r2SCAN+rVV10 gives amorphous 87ZrO2–13Nb2O5 (mol%) (remark: a learned potential made the glass; this method failed its lab check; its conductivities tend to be low) an Allen–Feldman thermal conductivity κ_AF at T = 100 K of 0.483 W/(m·K), an Allen–Feldman thermal conductivity κ_AF at T = 150 K of 0.685 W/(m·K), an Allen–Feldman thermal conductivity κ_AF at T = 200 K of 0.830 W/(m·K), an Allen–Feldman thermal conductivity κ_AF at T = 250 K of 0.933 W/(m·K), an Allen–Feldman thermal conductivity κ_AF at T = 400 K of 1.10 W/(m·K) and an Allen–Feldman thermal conductivity κ_AF at T = 500 K of 1.15 W/(m·K).
r2SCAN+rVV10 predicts that amorphous 50SiO2–19Nb2O5–31GeO2 (mol%) (remark: a learned potential made the glass; the cells have voids; this method failed its lab check; its conductivities tend to be low) has an Allen–Feldman thermal conductivity κ_AF at T = 100 K of 0.374 W/(m·K), an Allen–Feldman thermal conductivity κ_AF at T = 150 K of 0.487 W/(m·K), an Allen–Feldman thermal conductivity κ_AF at T = 200 K of 0.560 W/(m·K), an Allen–Feldman thermal conductivity κ_AF at T = 250 K of 0.612 W/(m·K), an Allen–Feldman thermal conductivity κ_AF at T = 400 K of 0.704 W/(m·K) and an Allen–Feldman thermal conductivity κ_AF at T = 500 K of 0.738 W/(m·K).
r2SCAN+rVV10 gives amorphous 41.8Nb2O5–25.5TiO2–18.4BaO–14.2SiO2 (mol%) (remark: a learned potential made the glass; this method failed its lab check; its conductivities tend to be low) an Allen–Feldman thermal conductivity κ_AF at T = 600 K of 0.865 W/(m·K).
r2SCAN+rVV10 predicts that a-Ge50Sn15S35 (remark: a learned potential made the glass; this method failed its lab check; its conductivities tend to be low) has an Allen–Feldman thermal conductivity κ_AF at T = 100 K of 0.224 W/(m·K), an Allen–Feldman thermal conductivity κ_AF at T = 150 K of 0.249 W/(m·K), an Allen–Feldman thermal conductivity κ_AF at T = 200 K of 0.261 W/(m·K), an Allen–Feldman thermal conductivity κ_AF at T = 250 K of 0.266 W/(m·K), an Allen–Feldman thermal conductivity κ_AF at T = 400 K of 0.273 W/(m·K) and an Allen–Feldman thermal conductivity κ_AF at T = 500 K of 0.275 W/(m·K).
r2SCAN+rVV10 predicts that amorphous Ta51Ti28Al16Nb5 oxide (remark: a learned potential made the glass; this method failed its lab check; its conductivities tend to be low) has an Allen–Feldman thermal conductivity κ_AF at T = 600 K of 0.949 W/(m·K).
r2SCAN+rVV10 predicts that a-Ge15Te50S35 (remark: a learned potential made the glass; the alloy has partly unmixed; this method failed its lab check; its conductivities tend to be low) has an Allen–Feldman thermal conductivity κ_AF at T = 600 K of 0.145 W/(m·K).
r2SCAN+rVV10 gives a-As38Te62 (remark: a learned potential made the glass; this method failed its lab check; its conductivities tend to be low) an Allen–Feldman thermal conductivity κ_AF at T = 100 K of 0.130 W/(m·K), an Allen–Feldman thermal conductivity κ_AF at T = 150 K of 0.135 W/(m·K), an Allen–Feldman thermal conductivity κ_AF at T = 200 K of 0.137 W/(m·K), an Allen–Feldman thermal conductivity κ_AF at T = 250 K of 0.138 W/(m·K), an Allen–Feldman thermal conductivity κ_AF at T = 400 K of 0.139 W/(m·K) and an Allen–Feldman thermal conductivity κ_AF at T = 500 K of 0.139 W/(m·K).
r2SCAN+rVV10 gives a-Si0.92Zr0.08O1.53N0.313 (remark: a learned potential made the glass; this method failed its lab check; its conductivities tend to be low) an Allen–Feldman thermal conductivity κ_AF at T = 100 K of 0.429 W/(m·K), an Allen–Feldman thermal conductivity κ_AF at T = 150 K of 0.619 W/(m·K), an Allen–Feldman thermal conductivity κ_AF at T = 200 K of 0.755 W/(m·K), an Allen–Feldman thermal conductivity κ_AF at T = 250 K of 0.856 W/(m·K), an Allen–Feldman thermal conductivity κ_AF at T = 400 K of 1.04 W/(m·K) and an Allen–Feldman thermal conductivity κ_AF at T = 500 K of 1.11 W/(m·K).
r2SCAN+rVV10 gives amorphous 98SnO2–2Sb2O5 (mol%) (remark: a learned potential made the glass; this method failed its lab check; its conductivities tend to be low) an Allen–Feldman thermal conductivity κ_AF at T = 600 K of 0.946 W/(m·K).
r2SCAN+rVV10 predicts that a-Si32Ge25Se43 (remark: a learned potential made the glass; this method failed its lab check; its conductivities tend to be low) has an Allen–Feldman thermal conductivity κ_AF at T = 600 K of 0.218 W/(m·K).
r2SCAN+rVV10 predicts that amorphous 29.9Ga2O3–57.1SnO2–13ZnO (mol%) (remark: a learned potential made the glass; this method failed its lab check; its conductivities tend to be low) has an Allen–Feldman thermal conductivity κ_AF at T = 100 K of 0.461 W/(m·K), an Allen–Feldman thermal conductivity κ_AF at T = 150 K of 0.625 W/(m·K), an Allen–Feldman thermal conductivity κ_AF at T = 200 K of 0.739 W/(m·K), an Allen–Feldman thermal conductivity κ_AF at T = 250 K of 0.818 W/(m·K), an Allen–Feldman thermal conductivity κ_AF at T = 400 K of 0.943 W/(m·K) and an Allen–Feldman thermal conductivity κ_AF at T = 500 K of 0.981 W/(m·K).
r2SCAN+rVV10 gives amorphous Ga68In32 oxide (remark: a learned potential made the glass; this method failed its lab check; its conductivities tend to be low) an Allen–Feldman thermal conductivity κ_AF at T = 600 K of 0.925 W/(m·K).
r2SCAN+rVV10 predicts that a-Hf0.5Ba0.24Si0.18La0.08O0.824N0.597 (remark: a learned potential made the glass; this method failed its lab check; its conductivities tend to be low) has an Allen–Feldman thermal conductivity κ_AF at T = 600 K of 0.641 W/(m·K).
r2SCAN+rVV10 gives amorphous 34.2In2O3–38.9GeO2–26.8WO3 (mol%) (remark: a learned potential made the glass; this method failed its lab check; its conductivities tend to be low) an Allen–Feldman thermal conductivity κ_AF at T = 100 K of 0.374 W/(m·K), an Allen–Feldman thermal conductivity κ_AF at T = 150 K of 0.479 W/(m·K), an Allen–Feldman thermal conductivity κ_AF at T = 200 K of 0.550 W/(m·K), an Allen–Feldman thermal conductivity κ_AF at T = 250 K of 0.599 W/(m·K), an Allen–Feldman thermal conductivity κ_AF at T = 400 K of 0.680 W/(m·K) and an Allen–Feldman thermal conductivity κ_AF at T = 500 K of 0.706 W/(m·K).
r2SCAN+rVV10 gives amorphous Ge47Se31Te22 (remark: a learned potential made the glass; this method failed its lab check; its conductivities tend to be low) an Allen–Feldman thermal conductivity κ_AF at T = 600 K of 0.182 W/(m·K).
r2SCAN+rVV10 predicts that a-Si0.63Ca0.37O0.621N0.673 (remark: a learned potential made the glass; this method failed its lab check; its conductivities tend to be low) has an Allen–Feldman thermal conductivity κ_AF at T = 100 K of 0.436 W/(m·K), an Allen–Feldman thermal conductivity κ_AF at T = 150 K of 0.626 W/(m·K), an Allen–Feldman thermal conductivity κ_AF at T = 200 K of 0.759 W/(m·K), an Allen–Feldman thermal conductivity κ_AF at T = 250 K of 0.854 W/(m·K), an Allen–Feldman thermal conductivity κ_AF at T = 400 K of 1.02 W/(m·K) and an Allen–Feldman thermal conductivity κ_AF at T = 500 K of 1.07 W/(m·K).
r2SCAN+rVV10 predicts that amorphous 54SiO2–24.8B2O3–21.2P2O5 (mol%) (remark: a learned potential made the glass; this method failed its lab check; its conductivities tend to be low) has an Allen–Feldman thermal conductivity κ_AF at T = 100 K of 0.369 W/(m·K), an Allen–Feldman thermal conductivity κ_AF at T = 150 K of 0.506 W/(m·K), an Allen–Feldman thermal conductivity κ_AF at T = 200 K of 0.606 W/(m·K), an Allen–Feldman thermal conductivity κ_AF at T = 250 K of 0.682 W/(m·K), an Allen–Feldman thermal conductivity κ_AF at T = 400 K of 0.825 W/(m·K) and an Allen–Feldman thermal conductivity κ_AF at T = 500 K of 0.882 W/(m·K).
r2SCAN+rVV10 predicts that amorphous Hf55Si45 oxide (remark: a learned potential made the glass; this method failed its lab check; its conductivities tend to be low) has an Allen–Feldman thermal conductivity κ_AF at T = 100 K of 0.313 W/(m·K), an Allen–Feldman thermal conductivity κ_AF at T = 150 K of 0.421 W/(m·K), an Allen–Feldman thermal conductivity κ_AF at T = 200 K of 0.501 W/(m·K), an Allen–Feldman thermal conductivity κ_AF at T = 250 K of 0.560 W/(m·K), an Allen–Feldman thermal conductivity κ_AF at T = 400 K of 0.666 W/(m·K) and an Allen–Feldman thermal conductivity κ_AF at T = 500 K of 0.704 W/(m·K).
r2SCAN+rVV10 predicts that a-Si0.69Ca0.31O0.759N0.621 (remark: a learned potential made the glass; this method failed its lab check; its conductivities tend to be low) has an Allen–Feldman thermal conductivity κ_AF at T = 100 K of 0.456 W/(m·K), an Allen–Feldman thermal conductivity κ_AF at T = 150 K of 0.658 W/(m·K), an Allen–Feldman thermal conductivity κ_AF at T = 200 K of 0.800 W/(m·K), an Allen–Feldman thermal conductivity κ_AF at T = 250 K of 0.901 W/(m·K), an Allen–Feldman thermal conductivity κ_AF at T = 400 K of 1.08 W/(m·K) and an Allen–Feldman thermal conductivity κ_AF at T = 500 K of 1.14 W/(m·K).
r2SCAN+rVV10 predicts that amorphous C48Si27H15N10 at 2.221 g/cm³ (remark: a learned potential made the glass; this method failed its lab check; its conductivities tend to be low) has an Allen–Feldman thermal conductivity κ_AF at T = 600 K of 1.13 W/(m·K).
r2SCAN+rVV10 predicts that amorphous 21.2Ga2O3–40SnO2–38.8ZnO (mol%) (remark: a learned potential made the glass; this method failed its lab check; its conductivities tend to be low) has an Allen–Feldman thermal conductivity κ_AF at T = 100 K of 0.446 W/(m·K), an Allen–Feldman thermal conductivity κ_AF at T = 150 K of 0.592 W/(m·K), an Allen–Feldman thermal conductivity κ_AF at T = 200 K of 0.692 W/(m·K), an Allen–Feldman thermal conductivity κ_AF at T = 250 K of 0.760 W/(m·K), an Allen–Feldman thermal conductivity κ_AF at T = 400 K of 0.867 W/(m·K) and an Allen–Feldman thermal conductivity κ_AF at T = 500 K of 0.900 W/(m·K).
r2SCAN+rVV10 gives amorphous Ge5Te75Se20 (remark: a learned potential made the glass; this method failed its lab check; its conductivities tend to be low) an Allen–Feldman thermal conductivity κ_AF at T = 600 K of 0.137 W/(m·K).
r2SCAN+rVV10 predicts that a-Si22Ge19As7Se52 (remark: a learned potential made the glass; this method failed its lab check; its conductivities tend to be low) has an Allen–Feldman thermal conductivity κ_AF at T = 600 K of 0.178 W/(m·K).
r2SCAN+rVV10 gives amorphous 88HfO2–12SiO2 (mol%) (remark: a learned potential made the glass; this method failed its lab check; its conductivities tend to be low) an Allen–Feldman thermal conductivity κ_AF at T = 600 K of 0.953 W/(m·K).
r2SCAN+rVV10 gives a-C84H16 (mass density 2.822 g cm⁻³) (remark: a learned potential made the glass; the glass is under strong stress; this method failed its lab check; its conductivities tend to be low) an Allen–Feldman thermal conductivity κ_AF at T = 600 K of 3.08 W/(m·K).
r2SCAN+rVV10 gives amorphous In53Sn34Ga13 oxide (remark: a learned potential made the glass; this method failed its lab check; its conductivities tend to be low) an Allen–Feldman thermal conductivity κ_AF at T = 600 K of 0.891 W/(m·K).
r2SCAN+rVV10 gives amorphous 52SnO2–26SiO2–22ZnO (mol%) (remark: a learned potential made the glass; this method failed its lab check; its conductivities tend to be low) an Allen–Feldman thermal conductivity κ_AF at T = 600 K of 0.764 W/(m·K).
r2SCAN+rVV10 predicts that amorphous 50SiO2–33BaO–17TiO2 (mol%) (remark: a learned potential made the glass; this method failed its lab check; its conductivities tend to be low) has an Allen–Feldman thermal conductivity κ_AF at T = 600 K of 0.664 W/(m·K).